According to r²SCAN+rVV10, HgNa₄P₂ in #166 has a second-order elastic constant C11 of 51.4 GPa, a second-order elastic constant C12 of 12.7 GPa, a second-order elastic constant C13 of 11.4 GPa, a second-order elastic constant C33 of 73.0 GPa, a second-order elastic constant C44 of 7.2 GPa and a second-order elastic constant C14 of -2.6 GPa.
According to DFT (r2SCAN), Sr2ZnIn2 in C2/m has a volume-specific absorption cross-section σ_abs/V of a small sphere in H₂O (400–700 nm) of 21 μm²/μm³ and a volume-specific absorption cross-section σ_abs/V of a small sphere in H₂O (700–1350 nm) of 6.1 μm²/μm³.
At the DFT (r2SCAN) level, AlFe₃ in #123 shows a magnetic moment of 1.86 μB/atom. Measurements on AlFe3 (Fm-3m) find a saturation moment per atom of 1.3 μB.
According to r²SCAN+rVV10 shifted to the HSE06 gap, HfSeS in #12 has a zero-frequency electronic refractive index of 2.90, an ε_inf of 8.39, an index of refraction at 589 nm of 3.44, a Δn (long-wavelength limit) of 0.497, a birefringence at 589 nm of 0.840 and an E_onset (direct absorption, α = 1/μm) of 1.58 eV. Experiment gives HfSeS (CdI2 type, P-3m1) an electronic permittivity of 9.8 (in the basal plane, 298 K, infrared reflectance).
According to DFT (r2SCAN), In₂ZnSc₂ in #38 has a worst-axis ρ0λ of 19.9 ×10⁻¹⁶ Ω m² and a spin polarization of the current of -17 %.
At the r²SCAN+rVV10 level, C₁₅H₁₀N₂OS in #2 shows a mh at 17° to [001] of 1.8 m₀, a mh* (22° from a) of 6.1 m₀ and a mh* (6° from b*) of 31 m₀.
According to r²SCAN+rVV10, La6CoPt2Br3 in C2/m has a partial DOS of La 5d states at EF per eV and La atom of 0.92, a partial DOS of La 4f states at EF per eV and La atom of 0.11, a partial DOS of Co 3d states at EF per eV and Co atom of 0.12, a partial DOS of Pt 5d states at EF per eV and Pt atom of 0.046 and a partial DOS of Br 4p states at EF per eV and Br atom of 0.043.
According to r²SCAN+U+rVV10, Cu₂YbCa₂O₄Br₂ in #139 has a calculated E_gap with SO coupling of 0.00 eV.
At the DFT (r2SCAN) level, Mn₂LaSi in #160 shows a partial DOS of La 5d states at EF per eV and La atom of 0.36, a partial DOS of La 4f states at EF per eV and La atom of 0.082, a partial DOS of Mn 3d states at EF per eV and Mn atom of 0.59 and a partial DOS of Si 3p states at EF per eV and Si atom of 0.079.
According to r²SCAN+rVV10, Sr3Sn2N2 in P21/m has a formation energy from the elements of -0.76 eV atom⁻¹.
According to r²SCAN+U, WO(PO4) in Fddd has an absolute local spin moment on W including SOC of 0.42 Bohr magnetons.
According to DFT (r2SCAN), PdCrPaO6 in P-31c has an electron effective mass mn* (density of states) of 3.1 m₀, an effective conduction band density of states (300 K) of 1.4e+20 cm⁻³, an energy separation to the next conduction band of the same spin of 0.10 eV, a hole effective mass of 8.1 m₀, a mh* (DOS) of 8.4 m₀ and a Nv at room temperature of 6.1e+20 cm⁻³.